Computed values

[HSE06+BSE] BiOF (space group R-3m, No. 166), under 9 GPa: electron–hole binding energy of the lowest direct excitonic state = 0.375 eV, RI at 589 nm (incl. excitons) = 2.339; vs experiment: BiOF (zavaritskite, P4/nmm) at ambient pressure: refractive index 2.213 (at 589 nm)
[G0W0+BSE] Mo2S2SeTe, ultrathin sheet, in-plane strain: +0.8%, biaxial: electron–hole binding energy of the lowest direct excitonic state = 0.479 eV, lowest dipole-allowed exciton energy = 1.721 eV
[G0W0+BSE] AsCl3 (space group R-3, No. 148), under 6 GPa: electron–hole binding energy of the lowest direct excitonic state = 0.494 eV, RI at 589 nm (incl. excitons) = 2.255
[G0W0+BSE] NaCl-type KBr, under uniaxial strain of +3% in the [111] direction, other dimensions fixed: electron–hole binding energy of the lowest direct excitonic state = 0.840 eV, lowest dipole-allowed exciton energy = 6.432 eV, RI at 589 nm (incl. excitons) = 1.657; vs experiment: unstrained KBr (Fm-3m): exciton binding energy 700 meV (Frenkel exciton), refractive index 1.537 (long-wavelength limit, n infinity)
[HSE06+BSE] Xe (space group Im-3m), +1.2% shear strain between [001] and [110]: electron–hole binding energy of the lowest direct excitonic state = 1.599 eV, lowest dipole-allowed exciton energy = 5.767 eV, RI at 589 nm (incl. excitons) = 1.596; vs experiment: unstrained Xe (solid, Fm-3m): exciton binding energy 1 eV (single crystal, n=1 Frenkel exciton), refractive index 1.49 (40 K)
[HSE06+BSE] Cs3SO4Br (space group P-43m, No. 215): electron–hole binding energy of the lowest direct excitonic state = 1.271 eV, RI at 589 nm (incl. excitons) = 1.633
[HSE06+BSE] TlNa2SbO4 (space group I-42m, No. 121): electron–hole binding energy of the lowest direct excitonic state = 0.965 eV, lowest dipole-allowed exciton energy = 2.822 eV, RI at 589 nm (incl. excitons) = 2.294
[HSE06+BSE] cubic perovskite MnTlF3: electron–hole binding energy of the lowest direct excitonic state = 0.892 eV, RI at 589 nm (incl. excitons) = 1.807